With GGA-PBEsol, we obtain for tetragonal AgCu2VSe4 [P-42m, tetragonal] (remark: without LO-TO splitting) a highest phonon wavenumber at q = 0 (without LO–TO splitting) of 338 cm-1.